DFT results

C2INO (space group P-1) by HSE06+BSE -> binding energy Eb of the lowest-energy direct exciton 2.717 eV, spectral position of the lowest-energy bright exciton 1.889 eV
AuK3CsCl3 (space group Pm-3m) by HSE06+BSE -> binding energy Eb of the lowest-energy direct exciton 1.979 eV, n(589 nm) with excitonic effects 1.971